Calculated properties

Crystal & Case & Method & ΔE$_{vac}$ relative to the adsorbate-free surface [eV] \\
\hline
α-cristobalite SiO2(101) with 4.9 F per nm² & intact adsorbed HNMe2, coverage 0.61 per nm² & r2SCAN on r2SCAN+rVV10 geometries & -0.89 \\